compound; case; method; remark; result
a-In–Ga–Zn–O with cation ratio In:Ga:Zn = 5:1:3; O atom (of those within 4 Å) whose 1s level changes most at an O vacancy holding two H (charge 0); r2SCAN ΔSCF; "not checked against measurements; a learned potential made the glass; some sites include a lasting rearrangement of the glass"; "core-level O 1s binding-energy shift (relative to its element's mean in the defect-free film, mean over 6 sites) -0.16 eV; core-level O 1s binding-energy shift (relative to its element's mean in the defect-free film, lowest of 6 sites) -0.93 eV; core-level O 1s binding-energy shift (relative to its element's mean in the defect-free film, highest of 6 sites) 0.38 eV; scatter (1σ) of the core-level O 1s binding-energy shift (over 6 sites) 0.55 eV"
SiO2/4H-SiC(1-100) interface; "O atom (bonded to 1 C at 1.45 Å and 1 Si at 1.64 Å with an angle of 124°; 3.1 Å from the defect's centre; 1.1 Å into the amorphous SiO2 from the interface) at interstitial H (charge 0; spin moment 1 μB; 0.1 Å into the 4H-SiC from the interface) in a stack"; PBEsol ΔSCF on HSE06 geometries; "atoms' shifts narrowly missed their lab check; one small model of the interface; the mean of any spin-split line"; core-level O 1s binding-energy shift (relative to the mean line inside the amorphous SiO2 without the defect) -0.46 eV
a-In–Ga–Zn–O with cation ratio In:Ga:Zn = 4:1:1; "O atom (of a hydroxyl; neighbours In at 2.14 Å (which has 5 O), In at 2.30 Å (5 O), In at 2.34 Å (5 O); H at 0.991 Å; 0.99 Å from the defect) at an O vacancy holding two H (charge +2; as one H on metal and a hydroxyl; the missing O was bonded to 4 In; nearest metals In at 2.1 Å, In at 2.3 Å, In at 2.5 Å, In at 2.6 Å and Ga at 3.3 Å)"; HSE06 ΔSCF on r2SCAN geometries; "a learned potential made the glass; without the cell's charged background, about 0.2 eV higher per unit of positive charge"; core-level O 1s binding-energy shift (relative to its element's mean in the defect-free film) 1.79 eV
GaN(10-10) (clean surface); "O atom (in HO2; bonded to O, and to Ga of the surface) of reacted H2O2 (split into HO2 (on Ga) and H (on N)), adsorption density 1.01 nm⁻²"; r2SCAN ΔSCF on r2SCAN+rVV10 geometries; "not checked against measurements; other products may be lower; less sure, as electrons probably drifted into a level that the hole pulls down"; "core-level O 1s binding-energy shift (relative to O bonded to H and O in gaseous H2O2) -4.21 eV; final-state (screening) part of the O 1s shift (relative to O bonded to H and O in gaseous H2O2) -3.61 eV"
a-In–Ga–Zn–O with cation ratio In:Ga:Zn = 1:3:6; "O atom (neighbours Ga at 1.93 Å (which has 3 O), Zn at 1.98 Å (4 O), Zn at 2.02 Å (4 O), Zn at 2.05 Å (4 O); 3.9 Å from the defect) at an O vacancy holding one H (charge -1; as H on metal; the missing O was bonded to 1 Ga and 3 Zn; nearest metals Ga at 1.8 Å, Zn at 2.0 Å, Zn at 2.0 Å, Zn at 2.6 Å and In at 3.3 Å)"; LAK ΔSCF on r2SCAN geometries; "not checked against measurements; a learned potential made the glass; it may ionize in a larger cell; metals trap two of the electrons, and in HSE06 such forms are almost never as stable as charge +1; without the cell's charged background, about 0.2 eV higher per unit of positive charge"; core-level O 1s binding-energy shift (relative to its element's mean in the defect-free film) -0.34 eV
SiO2 layer on the (1-100) surface of GaN; "O atom (bonded to 1 Si at 1.60 Å and 1 Ga at 1.83 Å with an angle of 124°; 3.6 Å from the defect's centre; 0.7 Å into the amorphous SiO2 from the interface) at an N vacancy with added 2 H (charge +1; 0.3 Å into the amorphous SiO2 from the interface) in a stack"; HSE06 ΔSCF; "atoms' shifts narrowly missed their lab check; one small model of the interface; atoms move off their sites; a lower structure may be missing"; core-level O 1s binding-energy shift (relative to the same atom without the defect) 0.45 eV
non-crystalline In-Zn oxide of metal composition In:Zn = 1:5; "O atom (neighbours Zn at 1.99 Å (which has 4 O), Zn at 2.02 Å (4 O), Zn at 2.02 Å (4 O), In at 2.21 Å (5 O); 2.44 Å from the defect) at an O vacancy (charge +2; the missing O was bonded to 2 In and 2 Zn; nearest metals Zn at 2.0 Å, In at 2.4 Å, Zn at 2.6 Å, In at 2.9 Å and Zn at 3.3 Å)"; LAK ΔSCF on r2SCAN geometries; "not checked against measurements; a learned potential made the glass; without the cell's charged background, about 0.2 eV higher per unit of positive charge"; core-level O 1s binding-energy shift (relative to its element's mean in the defect-free film) 0.22 eV
amorphous In-Ga-Zn oxide (In:Ga:Zn = 2:1:1); "O atom (neighbours In at 2.07 Å (which has 5 O), In at 2.23 Å (6 O), In at 2.27 Å (6 O), In at 2.39 Å (5 O); 2.26 Å from the defect) at an O vacancy (charge +2; the missing O was bonded to 3 In and 1 Ga; nearest metals In at 2.2 Å, In at 2.3 Å, Ga at 2.4 Å, In at 2.5 Å and In at 3.3 Å)"; HSE06 ΔSCF on r2SCAN geometries; "not checked against measurements; a learned potential made the glass; without the cell's charged background, about 0.2 eV higher per unit of positive charge"; core-level O 1s binding-energy shift (relative to its element's mean in the defect-free film) 0.19 eV